1. clean Ir(111), Br atom (bonded to H, and to Ir of the surface) of intact adsorbed HBr, coverage = 0.98/nm2: RPBE ΔSCF on r2SCAN+rVV10 geometries (remark: at best metastable, as a reacted form is lower) Br 3d5/2 core-electron binding energy (CEBE) from EF on a scale anchored to one measured line 70.46 eV
2. OH-terminated m-HfO2(-111) (terminal OH: 2.3 nm⁻², bridging OH: 2.3 nm⁻²), Br atom (bonded to H, and to Hf of the surface; donating an H bond to O) of intact adsorbed HBr, coverage = 0.76/nm2: HSE06 ΔSCF on r2SCAN+rVV10 geometries (remark: its lab check passed, but had no case like this; at best metastable, as a reacted form is lower) Br 3d5/2 binding energy (referenced to the vacuum level of the adsorbate-free surface, calibrated to one measured line) 75.06 eV
3. clean Ru(0001), Br atom (in BrSi; bonded to Si) of reacted SiBr4 (split into BrSi (on Ru) and 3 × Br (on Ru)), coverage = 0.99/nm2: PBEsol ΔSCF on r2SCAN+rVV10 geometries (remark: its lab check passed, but had no case like this; other products may be lower) Br 3d5/2 core-electron binding energy (CEBE) from EF on a scale anchored to one measured line 69.14 eV
4. Mo(110)-(2×1) with 0.5 ML of O in threefold hollow sites, Br atom (bonded to Hf, and to 2 Mo of the surface; one of 2 alike) of intact adsorbed HfBr4, coverage = 0.89/nm2: r2SCAN ΔSCF on r2SCAN+rVV10 geometries (remark: its lab check passed, but had no case like this; partly dissociated, with a bond stretched by over 18%) Br 3d5/2 core-electron binding energy (CEBE) from EF on a scale anchored to one measured line 68.95 eV
5. hydroxylated α-Al2O3(0001) surface with 15.3 bridging OH groups per nm², Br atom (bonded to B; accepting 2 H bonds from O; one of 3 alike) of intact adsorbed BBr3, coverage = 0.73/nm2: HSE06 ΔSCF on r2SCAN+rVV10 geometries (remark: its lab check passed, but had no case like this; a bond of the surface opens) Br 3d5/2 binding energy (referenced to the vacuum level of the adsorbate-free surface, calibrated to one measured line) 73.51 eV
6. bare RuAl(110), Br atom (bonded to 2 Ru of the surface) of adsorbed atomic Br, coverage 1.00 per nm²: RPBE ΔSCF on r2SCAN+rVV10 geometries (remark: its lab check passed, but had no case like this) Br 3d5/2 core-electron binding energy (CEBE) from EF on a scale anchored to one measured line 68.97 eV
7. bare Cu(111), Br atom (in Br2Ge; bonded to Ge, and to 3 Cu of the surface; one of 2 alike) of reacted GeBr4 (split into Br2Ge (on Cu) and 2 × Br (on Cu)), coverage 1.14 per nm²: PBEsol ΔSCF on r2SCAN+rVV10 geometries (remark: its lab check passed, but had no case like this; other products may be lower) Br 3d5/2 core-electron binding energy (CEBE) from EF on a scale anchored to one measured line 68.97 eV
8. gaseous tantalum pentabromide (TaBr5), Br atom (bonded to Ta; Br-Ta 2.42 Å; one of 3 alike), molecule in vacuo: PBEsol ΔSCF on r2SCAN+rVV10 geometries (remark: its lab check passed, but lacked some of these elements) Br 3d5/2 XPS binding energy on the vacuum scale with single-line experimental calibration 76.15 eV, Br 3d5/2 core-level shift (CLS) from the line of Br bound to H in gas-phase HBr -1.21 eV
9. dried amorphous SiO2, with strained, exposed Si and 1.4 free OH per nm², Br atom (in Br3Hf; bonded to Hf; one of 2 alike) of reacted HfBr4 (split into Br3Hf (on O and Si) and Br (on Si)), coverage 0.69 per nm²: r2SCAN ΔSCF on r2SCAN+rVV10 geometries (remark: its lab check passed, but had no case like this; one small patch, and a learned potential made the glass; the surface is metastable, as it has a lower form; other products may be lower) Br 3d5/2 binding energy (referenced to the vacuum level of the adsorbate-free surface, calibrated to one measured line) 74.49 eV
10. TiN(111), with a full layer of O in the places of the next N, and H on one O in three, Br atom (bonded to Hf; accepting an H bond from O; one of 4 alike) of intact adsorbed HfBr4, coverage 1.08 per nm²: RPBE ΔSCF on r2SCAN+rVV10 geometries (remark: its lab check passed, but had no case like this; an idealized termination) Br 3d5/2 core-electron binding energy (CEBE) from EF on a scale anchored to one measured line 69.01 eV
11. clean β-Si3N4(0001) surface, Br atom (bonded to H, and to Si of the surface) of intact adsorbed HBr, coverage = 0.67/nm2: PBEsol ΔSCF on r2SCAN+rVV10 geometries (remark: its lab check passed, but had no case like this; the surface is metastable, as it has a lower form; at best metastable, as a reacted form is lower) Br 3d5/2 binding energy (referenced to the vacuum level of the adsorbate-free surface, calibrated to one measured line) 77.35 eV
12. clean NiAl(110), Br atom (bonded to 2 Ni and Al of the surface) of reacted SiBr4 (split into Br3Si (on Al and Ni) and Br (on Al and Ni)), coverage = 1.08/nm2: RPBE ΔSCF on r2SCAN+rVV10 geometries (remark: its lab check passed, but had no case like this; other products may be lower) Br 3d5/2 core-electron binding energy (CEBE) from EF on a scale anchored to one measured line 69.34 eV